{"formula": "amorphous InGaZnO4 (cooled at 270 K/ps)", "case": "Ga atom (bonded to 4 O; 3.91 Å from the defect) at an O vacancy (charge +2; the missing O was bonded to 2 In and 1 Ga; nearest metals Ga at 2.1 Å, In at 2.4 Å, In at 2.8 Å, Ga at 3.5 Å and In at 3.8 Å)", "xc": "HSE06 on r2SCAN geometries", "remark": "such values missed their lab check; a learned potential made the glass; includes a lasting rearrangement of the glass", "quadrupole coupling C_Q of ⁷¹Ga [MHz]": 23.1}